Calculations on a (1 1 0)-oriented surface of cubic Hf-Au-Zn compound HfAu₂Zn (Fm-3m) (6.9 Å thin film) with r2SCAN+SOC yield a DOS within ~0.2 eV of EF of 0.579 states/eV per atom.
Calculations on tetragonal Nb-Mo compound Nb₂Mo₃ (P4/mmm) with HSE06 yield a DOS within ~0.2 eV of EF of 0.506 states/eV per atom.
With r2SCAN+SOC, we obtain for the (100) surface of Pt2Ni (I4/mmm) (5.4 Å film) a DOS within ~0.2 eV of EF of 0.964 states/eV per atom, a largest local magnetic moment (spin contribution) of 1.139 μB and a magnitude of the largest atomic orbital magnetic moment of 0.098 μB.
With r2SCAN, we obtain for monoclinic La-Ni-Ga compound La₂Ni₂Ga (C2/c) a DOS within ~0.2 eV of EF of 0.671 states/eV per atom.
Calculations on a slab cut parallel to the (001) plane of Co-Pt compound Co₂Pt (approximately 11 Å thick) with HISS (remark: doubtful: the run may have ended in a false, metastable or unconverged electronic or spin state) yield a DOS within ~0.2 eV of EF of 0.326 states/eV per atom, a spin polarization near EF of -43.45 % and a largest local magnetic moment (spin contribution) of 2.349 μB.
With PBEsol, we obtain for the (110) surface of CoCrP2 (Pmc21) (8.2 Å film) a DOS within ~0.2 eV of EF of 0.832 states/eV per atom, a spin polarization near EF of 15.84 % and a largest local magnetic moment (spin contribution) of 1.152 μB.
With r2SCAN, we obtain for a (1 1 0)-oriented surface of tetragonal V-Al compound V₃Al (P4/mmm) (4.3 Å thin film) a DOS within ~0.2 eV of EF of 1.351 states/eV per atom.
Calculations on the (11-20) surface of Co3PdNi (R3m) (6.4 Å film) with r2SCAN yield a DOS within ~0.2 eV of EF of 0.840 states/eV per atom, a spin polarization near EF of -62.90 % and a largest local magnetic moment (spin contribution) of 2.087 μB.
Calculations on rhombohedral zirconium titanium vanadium nitride (Zr₂TiVN₄) (R3m) with HSE06 yield a DOS within ~0.2 eV of EF of 0.367 states/eV per atom.
With PBEsol, we obtain for the (11-20) surface of ScPt2Zn (P63/mmc) (10.6 Å film) a DOS within ~0.2 eV of EF of 0.476 states/eV per atom.
With r2SCAN+rVV10, we obtain for a (1 0 0)-oriented surface of orthorhombic tantalum niobium carbide (TaNb₃C₂) (Pmn2₁) (9.2 Å thin film) a DOS within ~0.2 eV of EF of 0.527 states/eV per atom.
Calculations on D023 Al₃Zr with LDA yield a DOS within ~0.2 eV of EF of 0.265 states/eV per atom.